Calculated properties

With PBEsol, we obtain for cubic Cs2SnI6 (cesium tin(IV) iodide) (Fm-3m) (under uniaxial strain of -2% in the [001] direction) an energy relative to the unstrained cell of 0.385 meV/atom and a uniaxial stress, positive in tension of -0.157 GPa. With MACE-MPA-0 (machine-learned potential), we obtain for tetragonal intermetallic TaNiAl2 (I4/mmm) (remark: doubtful: it relaxed to a cell whose proportions differ from the given one's by over 8%) an energy of formation of 0.0 eV per atom. With PBEsol, we obtain for orthorhombic KLaHf2O6 (potassium lanthanum hafnium oxide) (Amm2) (at 8 GPa, starting from the Amm2 structure) a volume of 13 Å³ per atom. With r2SCAN, we obtain for an atomically thin sheet of WMoS2Te2 (remark: doubtful) an electron affinity of 4.8 eV. With PBE, we obtain for tetragonal CsCu4S3 (cesium copper sulfide) (P4/mmm) (in the RbCu4S3 lattice) a density of states within about 0.2 eV of the Fermi level of 0.504 states/eV per atom. With GW (G0W0@PBE), we obtain for cubic perovskite strontium hafnate a calculated band gap of 5.5 eV. In experiments on SrHfO3 (Pm-3m), the band gap is 6.1 eV (cubic perovskite). Calculations on rhombohedral SiC (silicon carbide) (R-3m) with AM05 yield an energy of formation of 0.1 eV per atom. As measured, SiC (phase not stated) has a formation enthalpy of -15 kcal/mol (298 K). With rigid-ion Morse (force field), we obtain for orthorhombic BaSrZr2O6 (barium strontium zirconium oxide) (Amm2) (remark: doubtful; without LO-TO splitting) a top optical phonon of 871 cm⁻¹. With PBEsol, we obtain for orthorhombic KYSn2O6 (potassium yttrium tin oxide) (Amm2) a hole mass (harmonic mean over directions) of 1.605 m_e. Calculations on tetragonal Si2C3 (I-4m2) (under uniaxial strain of -2.4% in the [001] direction) with PBEsol yield a calculated smallest direct gap of 1.314 eV. Calculations on AgCrSSe (R3m) (at 1.5 GPa) with PBE yield a net moment of 0.8 μB per atom. Calculations on hexagonal gallium nitride (biaxially strained by +1.2% in the (11-20) plane) with PBE yield a static permittivity of 11. Experiment gives unstrained GaN (wurtzite, P63mc) a static permittivity of 10.